Simulation summary

| Formula | Space group | Case | Method | Remark | Electronic density of states near the Fermi level (within about 0.4 eV) [states/eV per atom] |
|---|---|---|---|---|---|
| B2 RuV | - | calcium atom occupying a vanadium lattice site ($\mathrm{Ca_{V}}$), substituted fraction x = 1/16 | r2SCAN+SOC | - | 1.308 |
| C$_7$Ta$_6$V | R$\bar{3}$m, no. 166 | niobium atom occupying a tantalum lattice site ($\mathrm{Nb_{Ta}}$) (site 3 of 3), 16.7% Nb doping | HSE06 | - | 0.295 |
| Al$_3$MoSc$_2$ | R$\bar{3}$m, no. 166 | - | PBEsol | - | 0.742 |
| AlCuMg$_{14}$ | P$\bar{6}$m2, no. 187 | - | r²SCAN | - | 0.322 |
| mitrofanovite Pt$_3$Te$_4$ | - | iridium atom occupying a platinum lattice site (IrPt) (next to 3 Pt and 3 Te), substituted fraction x = 1/12 | r²SCAN | - | 0.334 |
| La2PdCuGe2 | P-6m2 | - | optB88-vdW | - | 0.632 |
| Y6BiO12 | R-3 | - | r2SCAN+D3(BJ)+SOC | doubtful: a reported test of magnetic order or of stability may not show what is said of it | 0.591 |
| Mo$_5$Nb$_2$Ti | I4/mmm, no. 139 | - | HISS | - | 0.657 |